Calculated properties

Within RPBE, W substituting for Si at the Σ5 (310)[001] symmetric tilt grain boundary in fluorite NiSi2 (one solute atom per 0.92 nm²) (remark: not checked against measurements; the solute relaxes over 1 Å off that site) is found to have a segregation energy from its most stable form, off the lattice sites beside an empty Si site, in bulk NiSi2 (negative if bound) (most stable site) of -0.79 eV.